crystal & space group & system & functional & remark & result \\
\hline
Sc6O & P-31m & - & HSE06 & - & DOS near E$_F$ (about ±0.4 eV) 1.067 states/eV per atom \\
Zr$_2$S & Cmcm, orthorhombic & - & r²SCAN & doubtful: the average over energy may be far from the value at the Fermi level itself, and can even change the other way & DOS near E$_F$ (about ±0.4 eV) 0.475 states/eV per atom \\
D022 NbPd$_3$ & - & substitutional Li on the Pd site (Li$_\text{Pd}$) (site 1 of 2), 6.67% Li & r²SCAN & - & DOS near E$_F$ (about ±0.4 eV) 0.506 states/eV per atom \\
YFePd$_6$ & P4/mmm, tetragonal & - & PBEsol & - & DOS near E$_F$ (about ±0.4 eV) 0.743 states/eV per atom; spin polarisation near the Fermi level -13.22 %; largest atomic spin magnetic moment 3.368 μ_B \\
Sb10Se3 & R-3m & neutral Sb vacancy (site 3 of 5), 52-atom cell & rVV10 & - & DOS near E$_F$ (about ±0.4 eV) 0.256 states/eV per atom \\
Y2PdAg & P4/mmm & neutral Y vacancy, 32-atom cell & PBEsol & - & DOS near E$_F$ (about ±0.4 eV) 0.728 states/eV per atom \\
La2Pt4NiGa3 & P-4m2 & neutral Ga vacancy (5-fold site), 30-atom cell & PBEsol & - & DOS near E$_F$ (about ±0.4 eV) 0.620 states/eV per atom \\
MgIn$_2$Ga$_9$ & P4/mmm, tetragonal & - & HSE06 & - & DOS near E$_F$ (about ±0.4 eV) 0.362 states/eV per atom \\
NbAu$_2$ & P6/mmm, hexagonal & - & PBEsol & - & DOS near E$_F$ (about ±0.4 eV) 0.357 states/eV per atom \\
fluorite-type PtAl$_2$ & Fm-3m, cubic & - & HSE03 & - & DOS near E$_F$ (about ±0.4 eV) 0.342 states/eV per atom \\
PtCu3 & P63/mmc & Ga substituting for Pt, 25% Ga & OFR2 & - & DOS near E$_F$ (about ±0.4 eV) 0.354 states/eV per atom \\
Pt$_4$S$_2$Se$_3$Te$_3$ & P1, triclinic & - & r2SCAN+D3(BJ) & - & DOS near E$_F$ (about ±0.4 eV) 0.284 states/eV per atom \\
CuO & P4$_2$/mmc, tetragonal & - & r²SCAN & doubtful: a missing or small moment may come from starting with too little spin, or none & DOS near E$_F$ (about ±0.4 eV) 0.568 states/eV per atom \\
Hf$_2$Fe$_7$ & C2/m, monoclinic & neutral interstitial O (O$_\text{i}$), 36-atom cell & optPBE-vdW & - & DOS near E$_F$ (about ±0.4 eV) 0.986 states/eV per atom; spin polarisation near the Fermi level -24.98 %; M$_{tot}$ per cell 54.77 μ_B; largest atomic spin magnetic moment 2.272 μ_B \\
Ta$_3$WC$_2$N$_2$ & Pmm2, orthorhombic & - & r2SCAN+SOC & - & DOS near E$_F$ (about ±0.4 eV) 0.369 states/eV per atom \\
AlMoCN & P3m1, trigonal & neutral Mo on the Al site (Mo$_\text{Al}$), 36-atom cell & r²SCAN & - & DOS near E$_F$ (about ±0.4 eV) 0.401 states/eV per atom \\